Computed values

compound, space group, method, result
ScPd₄Sn, C2/m, r2SCAN, resistivity–mean free path product along the worst axis 14.2 ×10⁻¹⁶ Ω m²
LaSc₄Ga₅, P4/mmm, r2SCAN, resistivity–mean free path product along the worst axis 81.8 ×10⁻¹⁶ Ω m²
LaNi₂GaAs, P4/nmm, r2SCAN, resistivity–mean free path product along the worst axis 20.5 ×10⁻¹⁶ Ω m²
MoSi2-type Hf₂Cu, I4/mmm, r2SCAN, resistivity–mean free path product along the worst axis 27.2 ×10⁻¹⁶ Ω m²
Y₄InSi, P2₁/m, r2SCAN, resistivity–mean free path product along the worst axis 70.3 ×10⁻¹⁶ Ω m²; degree of spin polarization of the current 2 %
BaAg₂In₉, P6/mmm, r2SCAN, resistivity–mean free path product along the worst axis 14.9 ×10⁻¹⁶ Ω m²
LiAg₄Cl₇, Cm, r2SCAN, resistivity–mean free path product along the worst axis 771 ×10⁻¹⁶ Ω m²; degree of spin polarization of the current -22 %
TiPd₉Zn₂, P4/mmm, r2SCAN, resistivity–mean free path product along the worst axis 17.7 ×10⁻¹⁶ Ω m²
Sr₃Zn₃Al₂, Cmcm, r2SCAN, resistivity–mean free path product along the worst axis 41.4 ×10⁻¹⁶ Ω m²
VWRhPt, Pmmm, r2SCAN, resistivity–mean free path product along the worst axis 9.39 ×10⁻¹⁶ Ω m²
BaMgRhIn₂, P4/mmm, r2SCAN, resistivity–mean free path product along the worst axis 29.8 ×10⁻¹⁶ Ω m²; degree of spin polarization of the current 25 %
Ca₃MgAl, Cmcm, r2SCAN, resistivity–mean free path product along the worst axis 22.1 ×10⁻¹⁶ Ω m²
MgPd₇As₂Te₂, I4/mmm, r2SCAN, resistivity–mean free path product along the worst axis 27.5 ×10⁻¹⁶ Ω m²
HoAuIn, P6̄2m, r2SCAN, resistivity–mean free path product along the worst axis 74.3 ×10⁻¹⁶ Ω m²
Y₃Cu, Pnma, r2SCAN, resistivity–mean free path product along the worst axis 48.8 ×10⁻¹⁶ Ω m²; degree of spin polarization of the current -5 %
Sc₅TiP₆, C2/m, r2SCAN, resistivity–mean free path product along the worst axis 28.6 ×10⁻¹⁶ Ω m²
Sr₂Pd₂Al, C2/c, r2SCAN, resistivity–mean free path product along the worst axis 60.2 ×10⁻¹⁶ Ω m²
Ti6Mn5Au, Immm, r2SCAN, resistivity–mean free path product along the worst axis 11.6 ×10⁻¹⁶ Ω m²; degree of spin polarization of the current 57 %
Ba2Ag5Au3, Ibam, r2SCAN, resistivity–mean free path product along the worst axis 39.7 ×10⁻¹⁶ Ω m²
Ca₃LaB₂₄, Cmmm, r2SCAN, resistivity–mean free path product along the worst axis 76.1 ×10⁻¹⁶ Ω m²
V₈MoCr₂, C2/m, r2SCAN, resistivity–mean free path product along the worst axis 11.7 ×10⁻¹⁶ Ω m²
MgIn11, P4/mmm, r2SCAN, resistivity–mean free path product along the worst axis 11.8 ×10⁻¹⁶ Ω m²
CaIrGe₂Si, I4mm, r2SCAN, resistivity–mean free path product along the worst axis 21.2 ×10⁻¹⁶ Ω m²
Ti₄CrTc₅, P4/mmm, r2SCAN, resistivity–mean free path product along the worst axis 12.2 ×10⁻¹⁶ Ω m²; degree of spin polarization of the current 3 %